Crystal & Space group & Case & experimental value & Method & Remark & Result \\
\hline
rhombohedral calcium tantalum nitride (CaTaN$_2$) & R$\bar{3}$m, no. 166 & - & - & DFT-PBEsol & - & volume 11.8 Å³/atom \\
half-Heusler MgPdSb & - & - & - & DFT (r2SCAN) & - & bulk modulus 91 GPa \\
rhombohedral nickel aluminum germanide (Ni$_4$AlGe$_3$) & R3, no. 146 & double counting: fixed, bands: pbesol, kelvin: 600 & - & PBEsol+DMFT at 600 K with a fixed double counting, paramagnetic & - & paramagnet's gap by DMFT 0.0 eV; mass enhancement by DMFT 1.20; electronic heat capacity coefficient γ by DMFT, per formula unit 10.7 mJ/(mol K²); paramagnet's largest lasting local moment along one axis by DMFT 0.05 μB; largest instantaneous local moment along one axis by DMFT 0.97 μB \\
tetragonal calcium molybdenum oxide (Ca$_4$Mo$_3$O$_{10}$) & I4/mmm, no. 139 & - & - & DFT (r2SCAN) & - & net magnetic moment 0.00 μB/atom \\
orthorhombic strontium palladium arsenide (Sr$_3$Pd$_4$As$_4$) & Pmmm, no. 47 & - & - & DFT (r2SCAN) & - & formation energy -0.99 eV/atom \\
cubic thulium nitride (TmN) & Fm$\bar{3}$m, no. 225 & - & - & derived from G0W0@HSE06 & 4f levels left out & widening of HSE06's gap by G0W0 0.39 eV \\
orthorhombic thallium silver telluride (TlAgTe) & Pnma, no. 62 & (101) slab & - & DFT (r2SCAN) & - & surface energy 0.27 J/m2 \\
orthorhombic tantalum boride (Ta$_5$B$_6$) & Cmmm, no. 65 & (081) slab & - & DFT (r2SCAN) & - & surface energy 3.20 J/m2 \\
Mg3MnTe4 & P-4m2 & - & - & hybrid DFT (HSE06) & - & calculated least direct gap 3.28 eV \\
tetragonal CaFe$_4$Al$_8$ intermetallic & I4/mmm, no. 139 & - & - & DFT (r2SCAN) & - & formation energy -0.30 eV/atom \\
tetragonal lithium silver gallium selenide (LiAgGa$_2$Se$_4$) & I$\bar{4}$, no. 82 & - & - & r2SCAN+rVV10 & - & shear modulus 18 GPa; Young's modulus 49 GPa \\
monoclinic calcium nickel carbide (Ca$_4$Ni$_3$C$_5$) & C2/m, no. 12 & - & - & DFT (r2SCAN) & - & net magnetic moment 0.00 μB/atom \\
Ta4ZnB & P4/mcc & - & - & DFT (r2SCAN) & - & density 14.72 g/cm³; energy above competing phases 10 meV/atom; cohesive energy 6.93 eV/atom; states at Fermi level 0.49 per eV per atom \\
orthorhombic CaPb$_2$Bi$_2$ intermetallic & Cmcm, no. 63 & - & - & DFT (r2SCAN) & - & net magnetic moment 0.00 μB/atom \\
A-type Y2O3 & P-3m1 & - & Y2O3 (cubic, Ia-3): formation enthalpy -3.949 eV/atom (298 K) & DFT (r2SCAN) & - & formation energy -3.82 eV/atom \\
Li3PaS4 & P2/c & (010) surface & - & DFT (r2SCAN) & - & surface energy 0.41 J/m2 \\